## paratellurite (TeO2), substitutional Cr impurity at the Te site (Cr_Te)
DD-RSH-CAM results
remark: this method missed its lab check on levels
full width at half maximum of the emission band at 300 K for hole capture at charge -2: 0.80 eV

## ZnTe, substitutional Sb impurity at the Zn site (Sb_Zn)
HSE06 results
full width at half maximum of the emission band at 300 K for hole capture at charge 0: 0.36 eV

## B-Ta2O5, substitutional Rh impurity at the Ta site (Rh_Ta)
DD-RSH-CAM results
spectral width of the emission at T = 300 K (e⁻ capture, initial q = -1): 0.78 eV

## sapphire (Al2O3), interstitial Ag (Ag_i)
HSE06 results
remark: a lower state may be missing; the guest may have taken a host atom's site; this method missed its lab check on levels
spectral width of the emission at T = 300 K (e⁻ capture, initial q = +2): 0.84 eV